r²SCAN run on Ta3Fe7CoSn (R3m, No. 160) finished: magnetic moment per atom = 1.30 μB per atom
SCAN+rVV10 run on MgMnIn4Se5S3 (P1, No. 1) finished: magnetic moment per atom = 0.36 μB per atom
r²SCAN run on Ti4In, (010) thin film, about 8 Å thick ({001} on the underlying tetragonal axes), with Sn for the outermost In finished: magnetic moment per atom = 0.51 μB per atom
PBEsol+SOC run on FeCo4Pt (P6/mmm, No. 191) finished: magnetic moment per atom = 1.61 μB per atom